Relaxed structures from a DFT study of the aqueous cleavage of the In-O bond of In(OH)2(H2O)-OSn(OH)3 (a cluster model of an oxide of In, Ga, Zn or Sn, such as IGZO or ITO) by acid hydrolysis with H3O⁺; 3 further explicit waters, hydrolysis

They can include metastable forms and fragments. Learned potentials proposed many of the starting structures.

The products' complex (16 H, 1 In, 11 O and 1 Sn atoms, charge +1, singlet), relaxed in B3LYP-D4 in a continuum of water:
29
pbc="F F F"
O 3.836 0.498 -2.502
Sn 2.223 0.987 -1.409
O 2.68 2.973 -1.582
O 1.727 -1.016 -1.333
O 0.338 1.221 -2.144
In -1.465 -0.574 1.072
O -1.418 1.215 -0.233
O -2.303 0.345 2.712
O -0.573 -1.71 -0.559
O -3.476 -1.031 0.084
O 2.312 0.972 0.623
O 0.579 -0.44 1.894
O -1.729 -2.643 1.993
H 4.349 1.293 -2.72
H 2.015 3.52 -1.135
H 2.417 -1.553 -0.915
H -1.293 2.043 0.258
H -3.265 0.39 2.603
H 0.375 -1.414 -0.865
H -1.13 -1.731 -1.354
H -3.599 -0.599 -0.778
H -3.645 -1.977 -0.07
H -1.033 -3.28 1.757
H 2.485 1.856 0.987
H -0.732 1.216 -0.984
H 1.25 0.152 1.401
H 0.59 -0.157 2.823
H -1.762 -2.634 2.964
H 0.25 2.08 -2.588
